First-principles data

* one I atom filling a single Rh vacancy 2.3 Å beneath the Al/Rh-terminated (110) facet of RhAl: rev-vdW-DF2 (remark: this method missed its lab check on pure metals; metastable, as a structure with a displaced host atom lies over 1 eV lower) E_sub (I from HI(g) − ½H2(g), Rh to Rh(s)) 5.34 eV, segregation energy relative to the equivalent site 4.3 Å below the surface (negative if this site is favored) -1.43 eV